Q: What does HSE06 + Boltzmann transport with a constant mean free path give for YIr<sub>4</sub>B<sub>4</sub> (P4<sub>2</sub>/n) (r2SCAN-optimized geometry) (remark: the same calculation in r2SCAN missed its lab check; so anisotropic that a polycrystal's value can lie far from the mean)?
A: The n<sub>H</sub>(295 K) from the magnitude of the mean Hall coefficient is 0.346 ×10²² cm⁻³ and the carrier Hall mobility normalised to a mean free path of 1 nm at 295 K is 5.52 cm2/V·s.

Q: What does DFT-PBEsol give for interstitial F in a stack of orthorhombic Hf0.5Zr0.5O2 between TiN(111) electrodes with 5.6 more O per nm² (2.4 Å from the electrode's outer plane at interface 1, 6.3×10¹³ per cm²) (remark: one site in one model; the oxide holds a little charge at the Fermi level; only its sign was checked against measurements)?
A: The ΔΦ<sub>e</sub>, positive for increasing effective work function is 0.11 eV.

Q: What does HISS give for a defect pair of a F interstitial defect and a H interstitial defect (F<sub>i</sub>–H<sub>i</sub>) in IGZO (InGaZnO<sub>4</sub>) (P2/m) (cation-ordered cell, M = 2 μB at charge +2, M = 1 μB at charge +1) (remark: the same atoms are lower as another defect)?
A: The ΔQ in the one-dimensional configuration coordinate diagram (+2/+1) is 3.14 amu^½ Å and the maximum ionic displacement between the +2 and +1 charge states is 0.19 Å.

Q: What does ωB97M-V/SMD//B3LYP-D4 give for Si-Ge bond breaking by F⁻(aq) in SiGe modeled as a SiHF<sub>2</sub>-GeH<sub>3</sub> cluster (3 added explicit waters, c(etchant) = 1 mol/L, along the associative path) (remark: this method missed its lab check; in ωB97M-V/SMD it lies below a neighboring minimum, so is no barrier from that side)?
A: The free energy of the second transition state (formation of the Si–O bond) relative to the isolated reactants at 25 °C is 17.0 kJ mol⁻¹ and the fourth transition-state free energy with respect to infinitely separated reactants (2 hydrogen transfers, 25 °C) is 7.2 kJ mol⁻¹.

Q: What does r2SCAN+rVV10 give for the ligand transfer F* + Si(CH3)4 → CH3* + SiF(CH3)3, which hands CH3 to a top Al atom (originally bonded to 2 O and 2 F) on fluorinated α-phase Al<sub>2</sub>O<sub>3</sub>(0001) with 10.2 F per square nanometre (1.37 nm² surface cell) (remark: the starting site has a lower form)?
A: The ZPE(TS) − ZPE(adsorbed state) is -0.03 eV, the zero-point correction to the apparent activation barrier, measured from the separated reactants is -0.03 eV, the ΔZPE_ads (before reaction) is 0 eV and the change in zero-point energy from the separated reactants to the separated products is -0.02 eV.

Q: What does DFT-PBEsol give for O atoms dispersed at random in the lattice interstices of rhodium metal (Rh) (Fm-3m) (c = 2.9/100 per lattice site)?
A: The shortest O–O distance is 2.66 Å, the d<sub>min</sub>(O–Rh) is 1.87 Å and the shortest Rh–Rh distance is 2.43 Å.

Task: estimate the r2SCAN+rVV10 result for one Pb atom on a perfect hexagonal SiO<sub>2</sub> bilayer sheet without a substrate (remark: this method missed its lab check).
Answer: adsorption energy at the most stable site, relative to the isolated atom (positive = bound) 0.32 eV, energy at the penetration transition state, referenced to the free atom 1.61 eV, most favourable site energy per Pb atom relative to bulk Pb 2.78 eV and energy of the penetration transition state referenced to bulk Pb 4.71 eV

Task: estimate the rev-vdW-DF2 result for Si in place of one Mo atom 4.4 Å below the Mo(110) surface (remark: this method missed its lab check on pure metals).
Answer: ΔE<sub>sub</sub> (Si from Si(s), Mo to Mo(s)) -0.45 eV

Task: estimate the a collision-limit estimate on ωB97M(2)//PBE0-D3(BJ) result for the gas-phase reaction InMe3(thf) → InMe3 + THF (thf: tetrahydrofuran) (remark: not checked against measurements).
Answer: log10 of the upper-bound first-order rate constant (s⁻¹) in the high-pressure limit at 200 °C 11.6 and log10 of the upper-bound first-order rate constant (s⁻¹) in the high-pressure limit at 300 °C 12.8

Q: What does optB88-vdW//rev-vdW-DF2 give for the reaction RuCl4* + AlH2* → AlH2Cl* + RuCl3* on the Al-terminated RuAl(100) surface (remark: the same calculation in rev-vdW-DF2 missed its lab check)?
A: The activation energy relative to the separately adsorbed reactants is 0.69 eV.

Task: estimate the RPBE//rev-vdW-DF2 result for the reaction Ru(chd)* + O* → Ru* + cyclo[CH(O)CH2CH2CHCHCH]* on Ru(10-11) (chd: 1,3-cyclohexadiene) (remark: the saddle is only one stage's, and another may be higher; DFT didn't follow the whole path).
Answer: activation energy relative to the separately adsorbed reactants 2.15 eV

Task: estimate the r2SCAN with HSE06 band edges result for interstitial C in B-Ta2O5 (C2/c) (remark: a lower state may be missing; such peaks were too low in GaN).
Answer: vertical emission energy for radiative hole capture by the -2 state 2.53 eV

Q: What does transition-state theory on r2SCAN+rVV10 (no better than guessing on published processes) give for the initial uptake of tricarbonyl(trimethylenemethane)ruthenium after the inhibitor bis(dimethylamino)dimethylsilane (100 Pa; a layer with a one-molecule gap in each cell wherever it stays, which leaves SiOCH with none) on Cu2O(100) with 5.6 bridging OH per nm² (a model of copper's native oxide) versus methylated amorphous SiO2 (a model of SiOCH), with 2.8 Si-CH3 and 1.4 OH per nm² (precursor at 10 Pa) (remark: this method missed its lab check on sticking probabilities; first steps on ideal surfaces, not a film's selectivity; one patch of a glass that a learned potential made; the limits are for a further step that takes 1 s or no time; the slab may have a lower form; this approach missed its lab check on selectivity; uptake on SiOCH may be too low; uptake on oxidised Cu is rough)?
A: The log₁₀ of uptake rate on oxidized Cu over SiOCH (lower limit, 150 °C) is -0.1, the log₁₀ of uptake rate on oxidized Cu over SiOCH (lower limit, 250 °C) is -0.1, the log₁₀ of uptake rate on oxidized Cu over SiOCH (lower limit, 350 °C) is -0.1, the upper limit of the common logarithm of the ratio of the uptake rate on oxidized copper to that on SiOCH at 150 °C is 6.2, the upper limit of the common logarithm of the ratio of the uptake rate on oxidized copper to that on SiOCH at 250 °C is 6.3 and the upper limit of the common logarithm of the ratio of the uptake rate on oxidized copper to that on SiOCH at 350 °C is 7.3.

Task: estimate the rev-vdW-DF2 result for the HCHO adsorbate on the Al/Rh-terminated RhAl(110) facet.
Answer: change in zero-point energy upon adsorption 0.09 eV, net adsorbate charge (Bader partitioning of the electron density) -0.83 e, work function change upon adsorption at one adsorbate per 1.01 nm² -0.15 eV and harmonic ν<sub>max</sub> of the adsorbate 3006 cm^-1

Task: estimate the r2SCAN-D4//ωB97X-D3(BJ) result for the gas-phase dissociation MoO2Cl(OtBu) → MoOCl(OtBu) + O (remark: not checked against measurements).
Answer: BDE at 0 K 6.67 eV

Q: What does CCSD(T)//ωB97X-D3(BJ) give for the gas-phase dissociative electron attachment e⁻ + InClI → InCl + I⁻ (remark: not checked against measurements)?
A: The thermochemical threshold at 0 K is -2.21 eV.

Q: What does RPBE give for fluorine adatom on the clean TiN (100) surface (0.86 adsorbates per nm²)?
A: The shortest F-Ti bond length between adsorbate and surface is 1.85 Å.

Task: estimate the rev-vdW-DF2 result for SiCl<sub>3</sub>CH<sub>3</sub> adsorbed on the (10-12) facet of NbSi<sub>2</sub> with Si as the terminating layer (remark: this method missed its lab check on binding energies).
Answer: G<sub>ads</sub> (harmonic), 10 Pa, 200 °C 0.78 eV, G<sub>ads</sub> (harmonic), 10 Pa, 300 °C 1.02 eV and G<sub>ads</sub> (harmonic), 10 Pa, 400 °C 1.25 eV

Q: What does DFT-r2SCAN give for rock salt Al0.67Sc0.33N with Ti on 2.08% of the cation sites and C on 2.08% of the anion sites (stress-free, one quasi-random Al31Sc16TiCN47 cell) (remark: not checked against measurements)?
A: The a-axis lattice constant is 4.226 Å.

Q: What does ωB97X-D3(BJ) give for gaseous InMe2(NH2)⁻ (doublet, anion of: amidodimethylindium)?
A: The vibrational zero-point energy is 2.541 eV.

Q: What does RPBE on rescaled r2SCAN geometries give for a free-standing [010] NW (diameter 0.45 nm) of titanium monosilicide (TiSi) (Pnma) (4 atoms per unit cell, composition Ti<sub>2</sub>Si<sub>2</sub>) (remark: this method missed its lab check on elements' work functions)?
A: The WF is 3.71 eV.

Q: What does rev-vdW-DF2 give for the band of the bend of NH bonded to C and two Cu (the highest in wavenumber of 4 such; one mode per cell) at the reacting site after the step aniline → NHPh* + H* (aniline dissociates at a bond to H) on clean (111) surface of copper (cell area 0.9 nm²) (remark: not checked against measurements; the product may have lower forms)?
A: The integrated IR absorption intensity per cell, polarised along the surface normal is 9.5 km/mol.

Task: estimate the rev-vdW-DF2//r2SCAN+rVV10 result for the reaction [C2F3O2]* + Hf(NMe2)4 → NMe2* + [C2F3O2]Hf(NMe2)3* (Hf(NMe2)4 = tetrakis(dimethylamido)hafnium) at a full inhibitor layer of CF3COOH (bound by CF3COOH + OH* → C2O2F3* + H2O; 4.2 per nm²), less one molecule per cell, on a-HfO<sub>2</sub> with an OH site density of 6.7 sites/nm² (1.19 nm² supercell) (remark: not checked against measurements; from a constrained structure, not a true saddle; one patch of a glass that a learned potential made; the constraint may raise the top).
Answer: TS energy relative to separated reactants -0.18 eV and reaction barrier from the adsorbed state 0.53 eV

Q: What does RPBE on r2SCAN geometries give for Ge migration by the vacancy mechanism in NiAl (Pm-3m) (on Al's site, paired with a vacancy of Al) (remark: the same calculation in r2SCAN missed its lab check; an upper bound)?
A: The diffusion activation energy at constant vacancy concentration is 1.53 eV.

Q: What does r2SCAN+rVV10 on r2SCAN geometries give for an added tin atom in sp²-hybridized amorphous BN (energetically preferred site of each cell, arithmetic mean over cells) (remark: not checked against measurements; the glass is a bond-switching model; charge or spin leaves the guest in some cells)?
A: The transition level ε(2+/+) measured from the VBM is 1.13 eV.

Task: estimate the r2SCAN on HSE06 geometries result for a N interstitial defect (N<sub>i</sub>) in β-gallium(III) oxide (C2/m) (charge 0, spin 1/2, about C1 symmetry, nucleus: O with 3 Ga at 1.83 to 1.97 Å, 3.63 Å from the atom with the most spin).
Answer: C<sub>Q</sub>(¹⁷O) 4.71 MHz and spin density integrated over the atom's Voronoi cell 0.012 electrons

Q: What does ωB97M-V//ωB97X-D3(BJ) give for gaseous ZnMe(PMe3) (name: methyl(trimethylphosphine)zinc) (remark: not checked against measurements)?
A: The adiabatic electron affinity for forming the anion as weakly bound fragments is 0.76 eV.

Q: What does PBE0-D3(BJ)/SMD//B3LYP-D4 give for Si-O bond breaking by F⁻(aq) in SiO<sub>2</sub> modeled as a Si(OSiH<sub>3</sub>)(OH)F-OSiH<sub>3</sub> cluster (3 added explicit waters, c(etchant) = 1 mol/L, along the associative path) (remark: this method missed its lab check)?
A: The free energy of the pre-reaction complex with respect to the isolated reactants at 25 °C is 13.4 kJ mol⁻¹, the ΔG<sub>TS1</sub> relative to the sum of the isolated reactants (Si–F bond making, T = 25 °C) is 33.8 kJ mol⁻¹, the Gibbs free energy of the intermediate (adduct) relative to the separated reactants at 25 °C is 8.3 kJ mol⁻¹, the Gibbs free energy of TS2 (Si–O bond cleavage) relative to the separated reactants at 25 °C is 69.0 kJ mol⁻¹ and the Gibbs free energy of the product complex relative to the separated reactants at 25 °C is 21.2 kJ mol⁻¹.

Q: What does transition-state theory on HSE06-D3(BJ)//r2SCAN+rVV10 give for the reaction O-H* + HfCp(NMe2)3 → O-Hf(C5H5)(NMe2)2* + HNMe2 (HfCp(NMe2)3 = (cyclopentadienyl)tris(dimethylamido)hafnium) on amorphous Si<sub>2</sub>N<sub>2</sub>O substrate exposing 1.7 NH<sub>2</sub>, 3.4 OH and 3.4 NH sites per square nanometer (1.18 nm² periodic slab, gas held at 10 Pa) (remark: r2SCAN+rVV10 missed its lab check on sticking probabilities; its edge-sharing tetrahedra may be unusually reactive; one patch of a glass that a learned potential made; the slab has a lower form)?
A: The log10 of the net turnover frequency in s⁻¹ at 150 °C, neglecting competing reactions is 4.1, the log10 of the net turnover frequency in s⁻¹ at 250 °C, neglecting competing reactions is 4.1, the log10 of the net turnover frequency in s⁻¹ at 350 °C, neglecting competing reactions is 3.9 and the log10 of the net turnover frequency in s⁻¹ at 450 °C, neglecting competing reactions is 3.3.

Task: estimate the DFT-r2SCAN result for a Cu interstitial defect (Cu<sub>i</sub>) in zinc oxide (ZnO) (charge state +1).
Answer: smallest eigenvalue of the on-site force-constant matrix of Cu 2.3 eV/Å², on-site force constant of Cu along the intermediate principal axis 10.6 eV/Å² and on-site IFC of Cu (stiffest axis) 33.8 eV/Å²

Task: estimate the CCSD(T)//PBE0-D3(BJ) result for the gas-phase reaction AlH2(OEt) → AlH + EtOH (remark: not checked against measurements).
Answer: enthalpy change of the reaction at 298 K 251.1 kJ mol⁻¹

Q: What does harmonic transition-state theory on optB88-vdW//rev-vdW-DF2 give for the reaction star-C4* → CCC* + C* on Si-terminated CoSi2(111) (star-C4: three bare carbon atoms around a fourth) (remark: the same calculation in rev-vdW-DF2 missed its lab check on barriers; the surface itself rearranges; a lower minimum than the products' lies just after the saddle)?
A: The log10 of the reverse rate coefficient in s⁻¹ per surface site at 300 °C, for unit coverages of the reacting species is 4.2.